## WReS₄ (tungsten rhenium sulfide), isolated sheet, +2% in-plane uniaxial strain perpendicular to the shortest lattice vector, other dimensions fixed
PBE+rVV10L results
density of states within about 0.2 eV of the Fermi level: 0.450 states/eV per atom